DFT results

Ba4TeSeS2 (space group P2/m)
functional: r2SCAN+rVV10
⟨q_Bader⟩(Ba): 1.44 e
⟨q_Bader⟩(Te): -1.38 e
⟨q_Bader⟩(Se): -1.44 e
⟨q_Bader⟩(S): -1.47 e

Hf2TaBi (space group P4/mmm)
functional: r2SCAN
average QTAIM atomic volume of Hf: 17.3 Å3
average QTAIM atomic volume of Ta: 23.0 Å3
average QTAIM atomic volume of Bi: 27.8 Å3